First-principles data

Calculations on intermetallic Sr2Pt5Cu5 in Pmmm, no. 47 with DFT-r2SCAN yield a Sr-4d N(EF) per eV per Sr atom of 0.11, a Pt-5d N(EF) per eV per Pt atom of 0.41 and a Cu-3d N(EF) per eV per Cu atom of 0.13.